First-principles data

CoGa2S4 (I-4), spins 120° spiral; hybrid DFT (HSE06); calculated VBM–CBM gap: 2.89 eV